Crystal & Space group & Method & Result \\
\hline
Na2CeSnCl8 & P2/m & HSE06 & magnitude of the largest Ce magnetic moment within atomic spheres 0.98 μ_B; magnitude of the largest Sn magnetic moment within atomic spheres 0.25 μ_B; magnitude of the largest Cl magnetic moment within atomic spheres 0.14 μ_B \\
rhombohedral Sc$_4$AgZn$_3$ & R$\bar{3}$m, rhombohedral & r²SCAN & imaginary dielectric function ε$_2$ (interband only) at 3 eV 10; imaginary dielectric function ε$_2$ (interband only) at 5 eV 6.9 \\
monoclinic Au$_2$CuAl & Cm, monoclinic & r²SCAN & avg. Bader vol. (Au) 20.9 Å³; avg. Bader vol. (Cu) 12.3 Å³; avg. Bader vol. (Al) 6.7 Å³ \\
cubic Laves phase PuIr$_2$ & - & r²SCAN & electronic DOS at the Fermi energy 1.21 per eV per atom \\